Relaxed structures from a DFT study of these cases:
- interstitial Br in MoN (Pnma)
- a neutral Mo vacancy in MoN (Pnma)
- Br trapped at a vacancy of Mo in MoN (Pnma)
- a neutral N vacancy in MoN (Pnma)
- Br trapped at a vacancy of N in MoN (Pnma)
- Br migration by the interstitial mechanism in MoN (Pnma); at rest Br takes a site of N and pushes that atom out

They can include metastable forms, forms that only their symmetry keeps from distorting, and reference structures, such as a clean host or a free molecule. Many lattices were held, and may come from another functional. Learned potentials proposed many of the starting structures, and made any amorphous part.

A supercell (1 Br, 48 Mo and 48 N atoms), relaxed in r2SCAN:
97
Lattice="-5.6243 -8.5706 0 -5.6243 8.5706 0 -5.6243 0 -10.0441" pbc="T T T"
N -6.931 -0.741 -9.655
N -12.623 4.947 -9.66
N -12.53 -3.554 -9.649
N -12.582 -0.719 -9.617
N -12.535 2.126 -9.608
N -6.991 2.192 -9.626
Mo -8.427 -2.121 -8.958
Mo -8.408 0.65 -8.953
Mo -14.053 -2.181 -8.907
Mo -14.066 0.724 -8.894
Mo -8.432 3.676 -8.891
Mo -8.428 -5.112 -8.803
Mo -11.248 -5.02 -8.676
Mo -11.203 -2.139 -8.72
Mo -11.228 0.709 -8.74
Mo -5.651 0.774 -8.669
Mo -11.225 3.606 -8.654
Mo -11.281 6.358 -8.712
N -9.735 -3.604 -7.959
N -9.683 -0.702 -7.985
N -9.731 2.129 -7.976
N -9.883 7.837 -8.046
N -9.797 -6.468 -7.887
N -9.771 5.025 -7.915
N -12.621 -2.172 -7.172
N -7.193 -2.179 -7.155
N -12.72 0.719 -7.199
N -7.115 0.71 -7.15
N -12.635 3.612 -7.12
N -7.167 3.613 -7.137
Mo -11.162 -0.642 -6.592
Mo -14.11 -0.91 -6.546
Mo -5.717 -0.861 -6.455
Mo -11.239 -3.621 -6.418
Mo -11.223 2.068 -6.424
Mo -5.708 2.282 -6.419
Mo -11.257 5.069 -6.404
Mo -8.371 -6.242 -6.294
Mo -8.451 -0.65 -6.152
Mo -8.447 5.047 -6.167
Mo -8.434 -3.62 -6.139
Mo -8.444 2.095 -6.131
N -9.905 -2.156 -5.485
N -9.919 3.586 -5.463
N -9.936 -5.03 -5.395
N -9.92 0.732 -5.41
N -4.885 0.688 -5.422
N -3.53 0.667 -5.411
N -9.922 6.461 -5.412
N -6.922 -6.422 -4.615
N -6.958 -3.568 -4.575
Br -12.564 -0.7 -4.612
N -6.983 -0.738 -4.628
N -6.924 4.987 -4.634
N -7 2.155 -4.544
Mo -8.429 -5.035 -3.871
Mo -8.443 -2.093 -3.912
Mo -8.436 0.649 -3.882
Mo -8.447 3.615 -3.913
Mo -8.531 6.216 -3.732
Mo -5.625 -5.033 -3.628
Mo -11.149 -2.352 -3.563
Mo -5.65 -2.07 -3.636
Mo -5.704 0.658 -3.552
Mo -5.636 3.607 -3.611
Mo -11.117 0.928 -3.532
Mo -2.803 0.942 -3.513
N -9.689 -3.623 -2.88
N -4.242 -3.61 -2.918
N -9.768 -0.732 -2.89
N -4.135 -0.699 -2.909
N -9.663 2.213 -2.867
N -4.264 2.164 -2.907
N -7.11 -5.011 -2.093
N -7.112 -2.127 -2.087
N -7.116 3.593 -2.093
N -7.08 6.413 -2.098
N -6.978 -7.816 -1.998
N -7.181 0.702 -2.041
Mo -5.636 -3.605 -1.371
Mo -11.225 -0.77 -1.365
Mo -5.665 2.119 -1.355
Mo -5.597 -6.338 -1.303
Mo -5.641 -0.677 -1.342
Mo -5.62 4.996 -1.315
Mo -8.424 -3.601 -1.157
Mo -2.798 -0.664 -1.21
Mo -8.439 5.024 -1.189
Mo -8.451 -0.743 -1.089
Mo -2.818 2.131 -1.111
Mo -8.434 2.213 -1.099
N -4.3 -2.108 -0.471
N -9.909 -2.192 -0.391
N -9.915 0.745 -0.42
N -4.295 0.705 -0.426
N -4.308 3.567 -0.398
N -4.272 -4.962 -0.336

A supercell (1 Br, 48 Mo and 48 N atoms), relaxed in r2SCAN:
97
Lattice="-5.6243 -8.5706 0 -5.6243 8.5706 0 -5.6243 0 -10.0441" pbc="T T T"
N -6.962 -0.679 -9.699
N -12.542 2.129 -9.651
N -12.594 -3.562 -9.648
Br -12.459 -0.78 -9.59
N -6.979 2.131 -9.599
N -12.58 4.975 -9.607
Mo -14.274 -2.292 -8.98
Mo -8.405 -2.079 -8.956
Mo -8.419 -5.093 -8.902
Mo -8.444 0.644 -8.905
Mo -8.444 3.619 -8.949
Mo -14.163 0.864 -8.85
Mo -11.263 -5.029 -8.704
Mo -10.993 -2.513 -8.732
Mo -5.663 0.643 -8.651
Mo -11.293 6.505 -8.696
Mo -11.149 0.933 -8.554
Mo -11.259 3.523 -8.629
N -9.796 7.884 -7.961
N -9.835 -6.418 -7.934
N -9.57 -3.689 -7.909
N -9.775 -0.746 -7.89
N -9.675 2.193 -7.897
N -9.864 4.964 -7.949
N -13.403 -2.12 -7.161
N -7.14 -2.125 -7.163
N -7.135 3.628 -7.171
N -12.062 -2.11 -7.117
N -12.729 0.731 -7.122
N -7.121 0.693 -7.09
N -12.732 3.541 -7.083
Mo -11.147 -3.723 -6.366
Mo -5.656 -0.785 -6.411
Mo -5.648 2.205 -6.407
Mo -11.297 5.066 -6.431
Mo -11.239 2.137 -6.316
Mo -8.437 -6.488 -6.179
Mo -11.197 -0.505 -6.243
Mo -8.425 -3.543 -6.105
Mo -8.437 -0.794 -6.145
Mo -14.167 -0.56 -6.115
Mo -8.427 2.214 -6.122
Mo -8.516 4.847 -6.117
N -9.86 -5.057 -5.376
N -9.938 -2.143 -5.412
N -9.799 0.764 -5.416
N -4.38 0.766 -5.439
N -9.982 3.574 -5.385
N -9.919 6.403 -5.431
N -6.919 4.963 -4.654
N -6.922 -6.433 -4.621
N -6.946 -3.56 -4.599
N -12.646 -0.716 -4.63
N -6.907 -0.747 -4.612
N -6.958 2.161 -4.61
Mo -8.412 -5.043 -3.87
Mo -8.441 -2.097 -3.872
Mo -8.411 0.663 -3.881
Mo -2.822 0.794 -3.881
Mo -8.438 3.596 -3.861
Mo -8.429 6.361 -3.936
Mo -5.604 -2.235 -3.689
Mo -11.271 -2.121 -3.656
Mo -11.26 0.643 -3.736
Mo -5.62 0.778 -3.672
Mo -5.614 3.511 -3.653
Mo -5.621 -4.984 -3.602
N -9.78 -3.577 -2.959
N -9.793 -0.721 -2.966
N -4.094 -0.704 -3.026
N -4.119 -3.591 -2.891
N -9.757 2.117 -2.915
N -4.118 2.15 -2.873
N -7.123 -7.809 -2.17
N -7.098 -2.138 -2.16
N -7.109 -4.966 -2.059
N -7.086 0.702 -2.091
N -7.142 3.543 -2.144
N -7.117 6.432 -2.088
Mo -5.559 -0.75 -1.597
Mo -5.634 -6.441 -1.364
Mo -5.616 -3.495 -1.359
Mo -11.293 -0.625 -1.417
Mo -5.633 2.192 -1.373
Mo -5.649 4.923 -1.422
Mo -8.561 -0.79 -1.295
Mo -8.458 -3.521 -1.191
Mo -2.817 -0.62 -1.164
Mo -2.817 2.101 -1.106
Mo -8.453 2.185 -1.13
Mo -8.421 4.93 -1.113
N -10.064 -2.143 -0.511
N -4.207 -2.121 -0.524
N -4.31 -5.01 -0.4
N -9.937 0.714 -0.411
N -4.32 0.744 -0.419
N -4.298 3.581 -0.416

A supercell (1 Br, 48 Mo and 48 N atoms), relaxed in r2SCAN:
97
Lattice="-5.6243 -8.5706 0 -5.6243 8.5706 0 -5.6243 0 -10.0441" pbc="T T T"
N -12.441 -0.781 -9.67
N -12.528 2.148 -9.671
N -12.486 5.044 -9.664
N -12.692 -3.522 -9.639
N -7.015 -0.741 -9.643
N -6.955 2.169 -9.632
Mo -8.323 -4.833 -8.956
Mo -8.433 -2.197 -8.945
Mo -14.062 -2.078 -8.906
Mo -8.463 0.783 -8.89
Mo -8.45 3.505 -8.928
Mo -11.309 -4.807 -8.792
Mo -13.821 0.548 -8.823
Mo -11.231 -2.206 -8.707
Mo -11.215 3.518 -8.661
Mo -11.197 0.773 -8.634
Mo -11.239 6.492 -8.628
Mo -5.847 0.568 -8.427
N -9.761 -0.747 -7.965
N -9.76 5.008 -7.968
N -10.417 -6.404 -7.932
N -9.075 -6.413 -7.939
N -9.729 -3.605 -7.927
N -9.75 2.175 -7.884
N -9.762 7.934 -7.854
N -12.756 -2.154 -7.153
N -7.113 -2.142 -7.115
N -7.085 3.535 -7.123
N -12.718 3.597 -7.112
N -12.632 0.694 -7.026
N -7.299 0.68 -6.984
Mo -11.258 -3.539 -6.427
Mo -11.238 -0.807 -6.42
Mo -11.235 2.219 -6.374
Mo -11.247 4.948 -6.44
Mo -5.639 -0.712 -6.279
Mo -8.454 -3.547 -6.153
Mo -5.755 1.986 -6.183
Mo -8.436 4.968 -6.18
Mo -8.468 -0.823 -6.117
Mo -14.058 -0.694 -6.125
Mo -8.477 2.224 -6.092
Mo -8.358 -6.449 -6.037
N -9.92 -5.051 -5.478
N -9.926 0.695 -5.456
N -9.924 6.422 -5.457
N -9.957 -2.185 -5.385
N -4.254 0.719 -5.42
N -9.944 3.628 -5.374
N -6.96 -3.557 -4.64
N -12.581 -0.732 -4.606
N -6.96 -0.713 -4.578
N -6.919 4.99 -4.643
N -6.893 -6.407 -4.546
N -7.069 2.171 -4.486
Mo -8.43 -5.024 -3.898
Mo -8.435 -2.116 -3.865
Mo -8.48 0.659 -3.871
Mo -2.792 0.738 -3.864
Mo -8.441 3.65 -3.856
Mo -8.435 6.375 -3.921
Mo -5.627 -4.883 -3.669
Mo -11.255 -2.138 -3.7
Mo -5.643 0.803 -3.708
Mo -5.612 -2.158 -3.645
Mo -11.248 0.658 -3.627
Mo -5.598 3.524 -3.641
N -9.761 -3.563 -2.958
N -4.122 -0.675 -2.963
N -9.799 2.191 -2.951
N -4.142 -3.557 -2.866
N -9.765 -0.777 -2.876
N -4.109 2.109 -2.911
N -7.203 6.383 -2.157
N -7.085 -7.865 -2.11
N -7.219 -4.953 -2.11
N -7.063 -2.189 -2.125
N -7.112 0.685 -2.111
N -7.023 3.598 -2.114
Mo -5.719 -6.217 -1.483
Mo -11.352 -0.946 -1.472
Mo -5.594 -0.705 -1.399
Mo -5.612 2.049 -1.399
Mo -5.61 5.029 -1.402
Mo -5.622 -3.622 -1.311
Mo -8.331 -0.875 -1.19
Mo -8.333 2.31 -1.188
Mo -8.416 4.959 -1.173
Mo -8.466 -3.516 -1.124
Mo -2.837 -0.656 -1.115
Mo -2.824 2.06 -1.123
N -4.295 3.539 -0.451
N -4.28 -4.998 -0.386
N -4.277 -2.171 -0.446
N -9.959 -2.117 -0.382
N -4.309 0.721 -0.376
Br -10.022 0.717 -0.336

A supercell (1 Br, 47 Mo and 48 N atoms), relaxed in r2SCAN:
96
Lattice="-5.6243 -8.5706 0 -5.6243 8.5706 0 -5.6243 0 -10.0441" pbc="T T T"
N -12.578 -0.718 -9.656
N -6.94 2.114 -9.679
N -12.561 5.015 -9.675
N -12.623 -3.596 -9.601
N -6.115 -0.715 -9.557
N -12.62 2.157 -9.602
Mo -8.434 -4.942 -8.898
Mo -14.065 -2.082 -8.94
Mo -14.069 0.647 -8.942
Mo -8.437 3.503 -8.906
Mo -8.532 -2.327 -8.831
Mo -8.518 0.887 -8.816
Mo -11.245 -5.035 -8.667
Mo -11.296 -2.119 -8.62
Mo -11.288 0.683 -8.64
Mo -5.583 0.85 -8.622
Mo -11.253 3.588 -8.641
Mo -11.195 6.279 -8.647
N -9.706 -6.402 -7.924
N -9.826 -3.6 -7.911
N -9.774 -0.72 -7.936
N -9.824 2.163 -7.91
N -9.706 4.958 -7.928
N -9.711 7.859 -7.871
N -7.087 -2.144 -7.188
N -7.132 3.555 -7.153
N -12.775 -2.135 -7.065
N -12.787 0.695 -7.127
N -7.084 0.719 -7.123
N -12.757 3.578 -7.096
Mo -11.276 -3.612 -6.392
Mo -5.614 -0.755 -6.422
Mo -11.276 -0.678 -6.391
Mo -11.277 2.097 -6.39
Mo -5.623 2.208 -6.362
Mo -11.246 5.012 -6.372
Mo -8.444 -3.484 -6.202
Mo -8.433 -0.771 -6.21
Mo -8.446 2.171 -6.184
Mo -8.451 -6.476 -6.138
Mo -14.09 -0.664 -6.092
Mo -8.447 4.925 -6.144
N -9.943 -2.128 -5.465
N -9.881 0.693 -5.479
N -9.891 -4.988 -5.417
N -4.349 0.735 -5.418
N -9.956 3.558 -5.411
N -9.905 6.404 -5.43
N -6.935 -6.446 -4.639
N -6.992 -3.567 -4.621
N -12.575 -0.694 -4.568
N -6.917 -0.727 -4.636
N -6.985 2.171 -4.612
N -6.934 4.991 -4.639
Mo -8.437 -5.085 -3.885
Mo -8.431 -2.069 -3.921
Mo -8.422 0.648 -3.945
Mo -2.802 0.753 -3.868
Mo -8.448 3.669 -3.865
Mo -8.416 6.4 -3.893
Mo -5.631 -5.005 -3.653
Mo -11.208 -2.219 -3.686
Mo -11.203 0.804 -3.689
Mo -5.627 3.584 -3.65
Mo -5.629 -2.158 -3.628
Mo -5.632 0.74 -3.621
N -9.711 -3.591 -2.958
N -4.223 -0.712 -3.013
N -9.707 2.173 -2.957
N -4.161 -3.56 -2.901
N -9.789 -0.709 -2.94
N -4.162 2.139 -2.902
N -7.04 -7.761 -2.237
N -7.044 6.329 -2.225
N -7.108 -5.033 -2.116
N -7.145 -2.132 -2.097
N -7.137 0.704 -2.087
N -7.115 3.607 -2.126
Mo -11.346 -0.711 -1.527
Mo -5.621 -6.465 -1.414
Mo -5.679 -3.54 -1.407
Mo -5.618 -0.728 -1.404
Mo -5.676 2.127 -1.404
Mo -5.624 5.029 -1.412
Mo -2.851 2.254 -1.168
Mo -8.475 4.892 -1.163
Mo -8.458 -3.649 -1.11
Mo -8.468 -0.709 -1.128
Mo -8.455 2.218 -1.11
Br -2.578 -0.71 -0.592
N -9.865 -2.193 -0.48
N -9.872 0.765 -0.479
N -4.336 -5 -0.397
N -4.344 3.571 -0.392
N -4.529 -2.283 -0.314
N -4.523 0.855 -0.325

A supercell (1 Br, 47 Mo and 48 N atoms), relaxed in r2SCAN:
96
Lattice="-5.6243 -8.5706 0 -5.6243 8.5706 0 -5.6243 0 -10.0441" pbc="T T T"
N -6.403 -0.715 -9.672
N -6.928 2.111 -9.674
N -12.553 5.029 -9.674
N -12.589 -3.589 -9.601
N -12.615 -0.715 -9.595
N -7.733 -0.715 -9.649
N -12.589 2.158 -9.601
Mo -8.432 -4.944 -8.883
Mo -8.545 -2.308 -8.901
Mo -14.066 -2.109 -8.927
Mo -14.066 0.678 -8.927
Mo -8.544 0.878 -8.901
Mo -8.432 3.513 -8.884
Mo -11.252 -5.063 -8.652
Mo -11.253 3.632 -8.652
Mo -11.275 -2.11 -8.621
Mo -11.274 0.679 -8.622
Mo -5.561 0.846 -8.628
Mo -11.185 6.294 -8.629
N -9.711 -6.402 -7.914
N -9.831 -3.613 -7.894
N -9.765 -0.716 -7.936
N -9.831 2.184 -7.895
N -9.711 4.97 -7.913
N -9.766 7.856 -7.932
N -7.093 -2.148 -7.151
N -12.763 -2.141 -7.097
N -12.761 0.711 -7.1
N -7.094 0.717 -7.147
N -7.126 3.538 -7.124
N -12.752 3.602 -7.121
Mo -11.273 -3.598 -6.404
Mo -11.264 -0.715 -6.39
Mo -5.612 -0.716 -6.41
Mo -5.624 2.144 -6.354
Mo -11.273 2.167 -6.404
Mo -11.248 4.996 -6.354
Mo -8.431 -6.407 -6.175
Mo -8.446 -3.534 -6.158
Mo -8.424 -0.719 -6.185
Mo -8.447 2.112 -6.157
Mo -8.431 4.967 -6.175
Mo -14.066 -0.711 -6.109
N -9.924 -2.117 -5.46
N -9.921 0.687 -5.463
N -9.919 -5.005 -5.416
N -4.284 0.731 -5.389
N -9.923 3.575 -5.413
N -9.905 6.409 -5.392
N -6.881 -6.381 -4.636
N -6.971 -3.559 -4.597
N -12.574 -0.714 -4.614
N -6.898 -0.715 -4.618
N -6.971 2.131 -4.597
N -6.881 4.95 -4.636
Mo -8.33 -7.667 -3.932
Mo -8.42 -5.038 -3.894
Mo -8.425 -2.073 -3.921
Mo -8.425 0.644 -3.923
Mo -8.421 3.608 -3.892
Mo -8.33 6.238 -3.935
Mo -11.2 -2.135 -3.666
Mo -11.199 0.706 -3.666
Mo -5.603 -4.963 -3.63
Mo -5.652 -2.23 -3.644
Mo -5.653 0.8 -3.643
Mo -5.603 3.534 -3.63
N -9.725 -3.582 -2.959
N -9.725 2.152 -2.959
N -4.112 -3.582 -2.89
N -9.745 -0.715 -2.929
N -4.112 2.152 -2.889
Br -3.643 -0.715 -2.385
N -7.005 -7.774 -2.103
N -7.102 -5.009 -2.105
N -7.154 -2.138 -2.082
N -7.154 0.708 -2.082
N -7.102 3.579 -2.106
N -7.006 6.344 -2.103
Mo -11.286 -0.715 -1.531
Mo -5.599 -6.424 -1.416
Mo -5.641 -3.541 -1.377
Mo -5.641 2.111 -1.377
Mo -5.599 4.995 -1.416
Mo -5.723 -0.715 -1.247
Mo -8.441 -3.647 -1.096
Mo -8.482 -0.715 -1.107
Mo -8.441 2.217 -1.096
Mo -2.814 2.198 -1.135
Mo -8.438 4.943 -1.135
N -4.313 -4.983 -0.379
N -9.903 -2.177 -0.444
N -9.903 0.747 -0.445
N -4.313 3.553 -0.379
N -4.423 -2.244 -0.299
N -4.422 0.814 -0.299

A supercell (1 Br, 48 Mo and 47 N atoms), relaxed in r2SCAN:
96
Lattice="-5.6243 -8.5706 0 -5.6243 8.5706 0 -5.6243 0 -10.0441" pbc="T T T"
N -6.923 -0.717 -9.663
N -12.557 -3.543 -9.629
N -12.59 -0.708 -9.628
N -12.506 2.134 -9.635
N -6.988 2.125 -9.59
N -12.557 5 -9.615
Mo -14.063 -2.188 -8.94
Mo -8.424 -2.081 -8.912
Mo -8.437 0.655 -8.945
Mo -14.047 0.776 -8.903
Mo -8.422 3.641 -8.9
Mo -8.305 -5.069 -8.755
Mo -11.249 -2.122 -8.659
Mo -5.626 0.715 -8.656
Mo -11.211 3.584 -8.654
Mo -11.233 0.683 -8.644
Mo -11.236 6.444 -8.646
Mo -11.319 -5.003 -8.419
N -9.74 2.138 -7.963
N -9.739 7.879 -7.963
N -9.793 -6.426 -7.884
N -9.774 -3.571 -7.919
N -9.752 -0.728 -7.92
N -9.757 5.015 -7.914
N -12.769 -2.152 -7.155
N -7.146 0.703 -7.154
N -7.111 -2.138 -7.103
N -12.734 0.723 -7.103
N -12.703 3.565 -7.079
N -7.187 3.58 -7.009
Mo -11.265 -0.763 -6.415
Mo -5.631 -0.67 -6.421
Mo -11.232 2.172 -6.408
Mo -11.247 4.97 -6.399
Mo -11.266 -3.503 -6.348
Mo -5.648 2.069 -6.342
Mo -8.437 -6.377 -6.151
Mo -14.078 -0.758 -6.163
Mo -8.452 -0.673 -6.165
Mo -8.445 -3.623 -6.145
Mo -8.453 2.067 -6.111
Mo -8.454 5.075 -6.113
N -9.965 -5.005 -5.424
N -9.916 -2.144 -5.435
N -9.965 0.688 -5.42
N -4.295 0.722 -5.434
N -9.896 3.575 -5.443
N -9.965 6.447 -5.419
N -6.927 -0.68 -4.652
N -6.939 -6.432 -4.62
N -6.963 -3.572 -4.603
N -12.569 -0.751 -4.637
N -6.97 2.129 -4.573
N -6.949 5.01 -4.587
Mo -8.43 -5.027 -3.903
Mo -8.43 -2.103 -3.926
Mo -8.435 0.685 -3.861
Mo -2.806 0.704 -3.925
Mo -8.446 3.586 -3.89
Mo -8.435 6.412 -3.857
Mo -5.638 -2.098 -3.71
Mo -11.26 0.666 -3.711
Mo -5.626 3.569 -3.653
Mo -5.625 -5.004 -3.64
Mo -11.221 -2.154 -3.628
Mo -5.599 0.717 -3.628
N -9.736 -3.604 -2.932
N -4.169 -3.528 -2.935
N -9.751 -0.701 -2.915
N -4.127 -0.736 -2.925
N -9.782 2.094 -2.938
N -4.116 2.166 -2.924
N -7.213 -7.916 -2.143
N -7.103 -5.006 -2.134
N -7.218 -2.084 -2.137
N -7.042 0.686 -2.11
N -7.14 3.569 -2.106
N -7.04 6.445 -2.115
Mo -5.731 -6.665 -1.496
Mo -5.731 -3.34 -1.496
Mo -11.247 -0.689 -1.401
Mo -5.626 -0.747 -1.4
Mo -5.604 2.211 -1.389
Mo -5.609 4.924 -1.388
Mo -8.339 1.972 -1.201
Mo -8.339 5.17 -1.179
Mo -8.446 -3.641 -1.127
Mo -2.818 -0.772 -1.142
Mo -8.446 -0.661 -1.104
Mo -2.826 2.203 -1.096
Br -4.415 -5.002 -0.405
N -9.92 -2.157 -0.448
N -4.324 -2.125 -0.388
N -9.952 0.718 -0.386
N -4.295 0.701 -0.448
N -4.295 3.582 -0.363
